* CoPtSe4 in C2/m, two-dimensional structure, thickness of 2 layers: SG4 E_vac − EF 5.23 eV
* AZTS in I-42m, Mn_Sn, 1 in every 4 substituted: PBEsol+DMFT maximum long-time d-shell magnetic moment in the paramagnetic phase 3.950 Bohr magnetons, maximum equal-time d-shell moment 4.103 Bohr magnetons
* V2AlN in P63/mmc: PBEsol E_form -0.91 eV/atom
* Ru2Ni2Cu3 in R3m: PET-OMat-S (machine-learned potential) bulk modulus B0 191 GPa
* YAu5 in F-43m: HSE06 density of states N(E) averaged over approximately EF ± 0.4 eV 0.439 states/eV per atom
* ordered W0.6Mo0.4S2, neutral W_Mo (site 1 of 2) in a sheet, supercell size: 30 atoms, reference: pure elements: r²SCAN+rVV10 E_f 0.23 eV
* MgCd4Se2Te3 in Cm, (010) surface, 8.9 Å film: HISS theoretical bandgap energy 2.71 eV
* Na3HF2 in P-3m1: SevenNet-l3i5 (machine-learned potential) mean atomic volume 13.2 Å³/atom
* Au4Ag3Al in P4/mmm, neutral Ag-on-Au antisite (13-fold site), 32-atom cell, from the pure elements: AM05 (remark: doubtful: it includes the strain energy of another functional's geometry) E_f 0.29 eV
* LaSnO, thin film exposing the (100) face, about 10 Å thick, orientation given in the ordered crystal's axes, with gadolinium in place of the outermost lanthanum: PBEsol+U E_vac − EF 3.21 eV
* Au6Cu5 in Immm, Ag_Au (next to 5 Au and 6 Cu), 1 in every 18 substituted: HSE06 (remark: doubtful: it relaxed to a cell whose proportions differ from the given one's by over 8%) density of states N(E) averaged over approximately EF ± 0.4 eV 0.217 states/eV per atom
* Hf2Rh6C in Fm-3m, neutral H_i, 36-atom simulation cell: HSE06 density of states N(E) averaged over approximately EF ± 0.4 eV 0.416 states/eV per atom
* sodium strontium orthoborate in P21/c, neutral V_Na, supercell size: 48 atoms, reference: pure elements: PBEsol E_f 3.68 eV
* Nb3Ru in Fm-3m, neutral C interstitial, 32-atom cell: r2SCAN maximum change in position of a host atom 0.356 angstrom
* Nb8Sn3AuC4 in Imm2: HSE06 density of states N(E) averaged over approximately EF ± 0.4 eV 0.388 states/eV per atom
* TaW2Mo in Immm, (010) face, 8.9 Å thin film: HSE06 theoretical bandgap energy 0.00 eV
* zinc metagermanate in Pnma, Pb_Ge, 1 in every 8 substituted: HSE06 length of lattice vector a 5.127 angstrom, b-axis lattice constant 7.426 angstrom, length of lattice vector c 5.045 angstrom, avg. dopant–NN distance (6 neighbors) 2.105 angstrom, volume change per atom 3.835 %
* MnFe3Te4 in P-43m: N12 (remark: not the ground state; doubtful: it includes the strain energy of another functional's geometry) E_form 0.06 eV/atom
* germanium carbide in P-6m2, (11-20) face, 8.0 Å thin film: SG4 E_vac − EF 4.70 eV
* RbCuFCl2 in I4/mcm, (100) face, 10.9 Å thin film: HSE06 (remark: doubtful: the k-mesh, or the interpolation on it, may be too coarse) density of states N(E) averaged over approximately EF ± 0.2 eV 0.170 states/eV per atom
* TaAsTe in Immm, (001) face, 6.4 Å thin film: r2SCAN (remark: doubtful) density of states N(E) averaged over approximately EF ± 0.2 eV 0.555 states/eV per atom
* HfNbAg, thin film exposing the (100) face, thickness of about 8 Å, with substitution of the outermost Ag by Au: MGGAC theoretical bandgap energy 0.00 eV
* Rb2PdO2 in Cmc21, (010) face, 5.6 Å thin film: r²SCAN+D3(BJ) ionization potential 1.15 eV
* CaLa2Pd2 in P4/mbm: PET-OMAD-S (machine-learned potential) frequency of the lowest Γ-point optical mode (negative values denote imaginary frequencies) 53.64 cm^-1
* VWSn in I4/mmm, (101) surface, 12.5 Å film: HISS (remark: doubtful: it includes the strain energy of another functional's geometry) surface energy γ 2.14 J/m²
* MnIn in P4/mmm: HISS (remark: doubtful) bulk modulus B0 59 GPa
* lanthanum yttriate in P3m1, neutral V_La, supercell size: 30 atoms, reference: pure elements: PBEsol E_f 12.61 eV
* BiIn3Se6 in P21/m: OFR2 (remark: doubtful: it includes the strain energy of another functional's geometry) E_form -0.55 eV/atom
* ordered Ba0.25Sr0.5Ca0.25O in P4/mmm: HSE06 conduction-band effective mass 0.52 m₀
* Ag9Cu in P4/m, (110) face, 13.5 Å thin film: HISS E_vac − EF 3.92 eV
* orthorhombic iridium monosilicide, (110) face, 7.0 Å thin film: r2SCAN theoretical bandgap energy 0.00 eV
* Ti6RuFe in I4/mmm, (100) face, 4.2 Å thin film: HSE06 density of states N(E) averaged over approximately EF ± 0.2 eV 0.871 states/eV per atom